Calculated properties

RPBE run on CoSi2 (Fm-3m, no. 225), Sb_{Si} defect (remark: not checked against measurements) finished: formation energy relative to that of Sb's most stable site (extreme Co-rich limit, where a native defect costs no energy) = 0.00 eV, formation energy relative to that of Sb's most stable site (extreme Si-rich limit, where a native defect costs no energy) = 0.00 eV, formation energy relative to that of Sb's most stable site (chemical potentials midway between their two extremes) = 0.00 eV